At the B2GP-PLYP-D3(BJ)//ωB97X-D3(BJ) level, the gas-phase dissociative ionization e⁻ + SiF(OH)2 → Si(OH)2⁺ + F + 2 e⁻ (remark: not checked against measurements) shows a thermochemical threshold at 0 K of 13.55 eV.
According to ωB97M-V//ωB97X-D3(BJ), the gas-phase dissociative ionization e⁻ + HfCpMe → HfMe + Cp⁺ + 2 e⁻ (remark: not checked against measurements; spin-contaminated) has a thermochemical threshold at 0 K of 12.68 eV.
According to r²SCAN-D4//ωB97X-D3(BJ), the gas-phase electron-impact dissociative ionization W(CO)3(NH3) + e⁻ → CO⁺ + W(CO)2(NH3) + 2e⁻ (remark: not checked against measurements) has a thermochemical threshold at 0 K of 17.05 eV.
At the B2GP-PLYP-D3(BJ)//ωB97X-D3(BJ) level, the gas-phase electron-impact dissociative ionization e + AlFI → AlF⁺ + I + 2e (remark: not checked against measurements) shows a thermochemical threshold at 0 K of 11.07 eV.
At the PBE0-D3(BJ)//ωB97X-D3(BJ) level, the gas-phase ion-pair formation e⁻ + RuCp(CO) → RuCp⁻ + CO⁺ + e⁻ (remark: not checked against measurements; a ground state's spin is unsure) shows a thermochemical threshold at 0 K of 15.93 eV.
According to ωB97M-V//ωB97X-D3(BJ), the gas-phase dissociative ionization e⁻ + AlMe(NEt2) → AlMe⁺ + NEt2 + 2 e⁻ (remark: not checked against measurements) has a thermochemical threshold at 0 K of 9.90 eV.
According to B2GP-PLYP-D3(BJ)//ωB97X-D3(BJ), the gas-phase dissociative electron attachment e⁻ + GaEt2Cl → GaEt2⁻ + Cl (remark: not checked against measurements) has a thermochemical threshold at 0 K of 3.71 eV.
At the PBE0-D3(BJ)//ωB97X-D3(BJ) level, the gas-phase dissociative ionization e⁻ + TaCl5(py) → TaCl4(py) + Cl⁺ + 2 e⁻ (py: pyridine) (remark: not checked against measurements) shows a thermochemical threshold at 0 K of 16.70 eV.